Simulation summary

amorphous In-Ga-O with In:Ga = 2:1, O atom (neighbours In at 2.02 Å (which has 6 O), In at 2.07 Å (5 O), In at 2.14 Å (6 O)), defect-free, quenched sample 2, 1 eV broadening, energy scale calibrated to ZnO's measured peak by LAK with a full core hole on r2SCAN geometries (remark: such values missed their lab check; a learned potential made the glass) -> oxygen K-edge photoabsorption onset (defined by σ reaching 0.25 Mb) 531.34 eV, normalized first moment of the O K-edge XAS spectrum over 528–548 eV 538.46 eV, location of the 1st of 3 maxima in the O K-edge absorption cross-section 532.7 eV, energy position of oxygen K-edge XANES peak 2 of 3 536.9 eV, photon energy at the 3rd of 3 O K-edge absorption maxima 540.4 eV
amorphous In-Ga-O with In:Ga = 1:1, O atom (neighbours Ga at 1.86 Å (which has 4 O), In at 2.12 Å (5 O), In at 2.14 Å (5 O); 2.19 Å from the defect) at an O vacancy (charge +2; the missing O was bonded to 1 In and 2 Ga; nearest metals Ga at 1.8 Å, Ga at 2.3 Å, In at 2.5 Å, In at 3.1 Å and In at 3.4 Å), 1 eV broadening, energy scale calibrated to ZnO's measured peak by r2SCAN with half a core hole (remark: such values missed their lab check; a learned potential made the glass) -> oxygen K-edge photoabsorption onset (defined by σ reaching 0.25 Mb) 531.82 eV, normalized first moment of the O K-edge XAS spectrum over 528–548 eV 538.61 eV, location of the 1st of 4 maxima in the O K-edge absorption cross-section 533.6 eV, energy position of oxygen K-edge XANES peak 2 of 4 535.5 eV, photon energy at the 3rd of 4 O K-edge absorption maxima 544.7 eV, location of the 4th of 4 maxima in the O K-edge absorption cross-section 547.2 eV
amorphous In-Ga-O with In:Ga = 3:1, O atom (neighbours Ga at 1.98 Å (which has 4 O), Ga at 2.08 Å (5 O), In at 2.24 Å (5 O), In at 2.29 Å (5 O); 2.19 Å from the defect) at an O vacancy (charge +2; the missing O was bonded to 2 In and 1 Ga; nearest metals In at 2.3 Å, Ga at 2.3 Å, In at 2.4 Å, Ga at 3.2 Å and In at 3.4 Å), 1 eV broadening, energy scale calibrated to ZnO's measured peak by r2SCAN with a full core hole (remark: such values missed their lab check; a learned potential made the glass; includes a lasting rearrangement of the glass) -> oxygen K-edge photoabsorption onset (defined by σ reaching 0.25 Mb) 531.68 eV, normalized first moment of the O K-edge XAS spectrum over 528–548 eV 538.26 eV, location of the 1st of 3 maxima in the O K-edge absorption cross-section 533.7 eV, energy position of oxygen K-edge XANES peak 2 of 3 536.3 eV, photon energy at the 3rd of 3 O K-edge absorption maxima 539.3 eV
a-InGaZnO4 (cooling rate 3 K/ps), O atom (neighbours Ga at 1.77 Å (which has 3 O), Ga at 1.83 Å (4 O), Zn at 2.08 Å (5 O); 3.12 Å from the defect) at an O vacancy (charge +2; the missing O was bonded to 1 In, 1 Ga and 1 Zn; nearest metals In at 2.1 Å, Ga at 2.4 Å, Zn at 2.7 Å, Ga at 3.6 Å and Ga at 3.7 Å), 1 eV broadening, energy scale calibrated to ZnO's measured peak by r2SCAN with half a core hole (remark: such values missed their lab check; a learned potential made the glass; includes a lasting rearrangement of the glass) -> oxygen K-edge photoabsorption onset (defined by σ reaching 0.25 Mb) 531.44 eV, normalized first moment of the O K-edge XAS spectrum over 528–548 eV 539.18 eV, location of the 1st of 3 maxima in the O K-edge absorption cross-section 537.9 eV, energy position of oxygen K-edge XANES peak 2 of 3 543.2 eV, photon energy at the 3rd of 3 O K-edge absorption maxima 545.4 eV
amorphous In-Ga oxide (In:Ga = 1:2), O atom (neighbours Ga at 1.82 Å (which has 4 O), In at 2.17 Å (5 O), Ga at 2.17 Å (5 O), In at 2.29 Å (6 O)), defect-free, quenched sample 6, 1 eV broadening, energy scale calibrated to ZnO's measured peak by r2SCAN with half a core hole (remark: such values missed their lab check; a learned potential made the glass) -> oxygen K-edge photoabsorption onset (defined by σ reaching 0.25 Mb) 532.07 eV, normalized first moment of the O K-edge XAS spectrum over 528–548 eV 538.89 eV, location of the 1st of 2 maxima in the O K-edge absorption cross-section 534.3 eV, energy position of oxygen K-edge XANES peak 2 of 2 538.4 eV
amorphous In-Zn-O with In:Zn = 1:5, O atom (neighbours Zn at 1.92 Å (which has 4 O), Zn at 2.01 Å (4 O), Zn at 2.07 Å (4 O), Zn at 2.12 Å (5 O)), defect-free, quenched sample 6, 1 eV broadening, energy scale calibrated to ZnO's measured peak by r2SCAN with a full core hole (remark: such values missed their lab check; a learned potential made the glass) -> oxygen K-edge photoabsorption onset (defined by σ reaching 0.25 Mb) 531.94 eV, normalized first moment of the O K-edge XAS spectrum over 528–548 eV 538.58 eV, location of the 1st of 3 maxima in the O K-edge absorption cross-section 534.2 eV, energy position of oxygen K-edge XANES peak 2 of 3 538.0 eV, photon energy at the 3rd of 3 O K-edge absorption maxima 543.9 eV
amorphous In-Zn-O with In:Zn = 1:2, O atom (neighbours Zn at 1.99 Å (which has 4 O), Zn at 2.01 Å (4 O), Zn at 2.05 Å (4 O), In at 2.17 Å (5 O); 2.59 Å from the defect) at an O vacancy (charge +2; the missing O was bonded to 1 In and 3 Zn; nearest metals Zn at 1.9 Å, Zn at 2.3 Å, In at 2.3 Å, Zn at 2.6 Å and Zn at 2.9 Å), 1 eV broadening, energy scale calibrated to ZnO's measured peak by r2SCAN with half a core hole (remark: such values missed their lab check; a learned potential made the glass) -> oxygen K-edge photoabsorption onset (defined by σ reaching 0.25 Mb) 531.85 eV, normalized first moment of the O K-edge XAS spectrum over 528–548 eV 538.30 eV, location of the 1st of 2 maxima in the O K-edge absorption cross-section 536.0 eV, energy position of oxygen K-edge XANES peak 2 of 2 545.0 eV
non-crystalline In–Ga–Zn oxide with [In]:[Ga]:[Zn] = 5:1:6, O atom (of a hydroxyl; neighbours Zn at 2.04 Å (which has 4 O), Zn at 2.22 Å (5 O), In at 2.52 Å (6 O); H at 0.970 Å; 0.97 Å from the defect) at interstitial H (charge +1; as a hydroxyl; nearest metals Zn at 2.4 Å, Ga at 2.6 Å, Zn at 2.6 Å, Zn at 2.7 Å and In at 2.8 Å), 1 eV broadening, energy scale calibrated to ZnO's measured peak by r2SCAN with a full core hole (remark: such values missed their lab check; a learned potential made the glass) -> oxygen K-edge photoabsorption onset (defined by σ reaching 0.25 Mb) 533.24 eV, normalized first moment of the O K-edge XAS spectrum over 528–548 eV 538.64 eV, location of the 1st of 2 maxima in the O K-edge absorption cross-section 535.5 eV, energy position of oxygen K-edge XANES peak 2 of 2 541.1 eV
amorphous Ga-Zn-O with Ga:Zn = 1:2, O atom (neighbours Ga at 1.80 Å (which has 4 O), Zn at 2.02 Å (4 O), Zn at 2.02 Å (5 O)), defect-free, quenched sample 2, 1 eV broadening, energy scale calibrated to ZnO's measured peak by r2SCAN with half a core hole (remark: such values missed their lab check; a learned potential made the glass) -> oxygen K-edge photoabsorption onset (defined by σ reaching 0.25 Mb) 532.12 eV, normalized first moment of the O K-edge XAS spectrum over 528–548 eV 538.68 eV, location of the 1st of 3 maxima in the O K-edge absorption cross-section 534.2 eV, energy position of oxygen K-edge XANES peak 2 of 3 537.2 eV, photon energy at the 3rd of 3 O K-edge absorption maxima 544.3 eV
amorphous In-Ga-Zn oxide (In:Ga:Zn = 1:2:1), O atom (neighbours Ga at 1.82 Å (which has 4 O), Ga at 1.85 Å (4 O), In at 2.30 Å (4 O); 3.62 Å from the defect) at an O vacancy (charge 0; the missing O was bonded to 1 In and 3 Ga; nearest metals Ga at 1.4 Å, In at 2.0 Å, Ga at 2.3 Å, Ga at 2.6 Å and Ga at 3.5 Å), 1 eV broadening, energy scale calibrated to ZnO's measured peak by LAK with a full core hole on r2SCAN geometries (remark: such values missed their lab check; a learned potential made the glass) -> oxygen K-edge photoabsorption onset (defined by σ reaching 0.25 Mb) 531.79 eV, normalized first moment of the O K-edge XAS spectrum over 528–548 eV 538.58 eV, location of the 1st of 3 maxima in the O K-edge absorption cross-section 533.2 eV, energy position of oxygen K-edge XANES peak 2 of 3 536.3 eV, photon energy at the 3rd of 3 O K-edge absorption maxima 539.3 eV
Ga2O3 in the amorphous phase, O atom (neighbours Ga at 1.89 Å (which has 4 O), Ga at 1.93 Å (4 O), Ga at 1.98 Å (4 O); 2.02 Å from the defect) at an O vacancy (charge +2; the missing O was bonded to 3 Ga; nearest metals Ga at 2.3 Å, Ga at 2.3 Å, Ga at 2.5 Å, Ga at 3.1 Å and Ga at 3.1 Å), 1 eV broadening, energy scale calibrated to ZnO's measured peak by r2SCAN with half a core hole (remark: such values missed their lab check; a learned potential made the glass) -> oxygen K-edge photoabsorption onset (defined by σ reaching 0.25 Mb) 532.77 eV, normalized first moment of the O K-edge XAS spectrum over 528–548 eV 538.91 eV, location of the 1st of 3 maxima in the O K-edge absorption cross-section 534.5 eV, energy position of oxygen K-edge XANES peak 2 of 3 538.0 eV, photon energy at the 3rd of 3 O K-edge absorption maxima 543.8 eV
amorphous Ga-Zn oxide (Ga:Zn = 1:1), O atom (neighbours Ga at 1.83 Å (which has 4 O), Ga at 1.88 Å (4 O), Ga at 2.11 Å (5 O)), defect-free, quenched sample 7, 1 eV broadening, energy scale calibrated to ZnO's measured peak by r2SCAN with a full core hole (remark: such values missed their lab check; a learned potential made the glass) -> oxygen K-edge photoabsorption onset (defined by σ reaching 0.25 Mb) 532.51 eV, normalized first moment of the O K-edge XAS spectrum over 528–548 eV 538.58 eV, location of the 1st of 2 maxima in the O K-edge absorption cross-section 534.2 eV, energy position of oxygen K-edge XANES peak 2 of 2 540.2 eV
non-crystalline In–Ga–Zn oxide with [In]:[Ga]:[Zn] = 5:1:3, random O atom, defect-free by r2SCAN with a full core hole (remark: such values missed their lab check; a learned potential made the glass) -> photon energy at which the O K-edge absorption cross-section rises to 0.25 Mb (mean of 48 sites, 1 eV broadening, calibrated on the experimental ZnO peak) 531.77 eV, min E_onset of the O K edge (48 sites, σ_abs = 0.25 Mb, broadening 1 eV, aligned to exp. ZnO peak) 530.94 eV, highest O K-edge XAS onset energy among 48 sites (at a cross section of 0.25 Mb, broadened by 1 eV, aligned to the experimental ZnO peak) 533.12 eV, spread (1 s.d.) of the X-ray absorption onset at the oxygen K edge among 48 sites 0.45 eV, O K-edge absorption onset averaged over the 6 sites bonded to 2 In and 1 Ga (0.25 Mb threshold, 1 eV broadening, calibrated to the measured ZnO peak) 531.94 eV
amorphous In-Zn oxide (In:Zn = 2:1), O atom (neighbours In at 2.11 Å (which has 5 O), In at 2.17 Å (6 O), In at 2.26 Å (5 O), Zn at 2.27 Å (5 O)), defect-free, quenched sample 5, 1 eV broadening, energy scale calibrated to ZnO's measured peak by r2SCAN with a full core hole (remark: such values missed their lab check; a learned potential made the glass) -> oxygen K-edge photoabsorption onset (defined by σ reaching 0.25 Mb) 531.16 eV, normalized first moment of the O K-edge XAS spectrum over 528–548 eV 537.97 eV, location of the 1st of 2 maxima in the O K-edge absorption cross-section 532.7 eV, energy position of oxygen K-edge XANES peak 2 of 2 538.7 eV
amorphous In-Ga-Zn oxide (In:Ga:Zn = 2:2:1), O atom (of a hydroxyl; neighbours Ga at 1.87 Å (which has 4 O), Ga at 2.05 Å (5 O); H at 0.997 Å; 1.0 Å from the defect) at interstitial H (charge +1; as a hydroxyl; nearest metals Ga at 2.2 Å, Ga at 2.5 Å, Ga at 2.7 Å, In at 2.8 Å and Ga at 3.3 Å), 1 eV broadening, energy scale calibrated to ZnO's measured peak by r2SCAN with half a core hole (remark: such values missed their lab check; a learned potential made the glass) -> oxygen K-edge photoabsorption onset (defined by σ reaching 0.25 Mb) 534.06 eV, normalized first moment of the O K-edge XAS spectrum over 528–548 eV 540.33 eV, location of the 1st of 3 maxima in the O K-edge absorption cross-section 536.5 eV, energy position of oxygen K-edge XANES peak 2 of 3 539.3 eV, photon energy at the 3rd of 3 O K-edge absorption maxima 541.5 eV
non-crystalline In–Ga–Zn oxide with [In]:[Ga]:[Zn] = 2:1:3, O atom (neighbours Zn at 1.93 Å (which has 4 O), Zn at 1.93 Å (4 O), Zn at 1.93 Å (4 O)), defect-free, quenched sample 2, 1 eV broadening, energy scale calibrated to ZnO's measured peak by r2SCAN with half a core hole (remark: such values missed their lab check; a learned potential made the glass) -> oxygen K-edge photoabsorption onset (defined by σ reaching 0.25 Mb) 531.42 eV, normalized first moment of the O K-edge XAS spectrum over 528–548 eV 538.54 eV, O K-edge absorption peak energy (single peak) 536.8 eV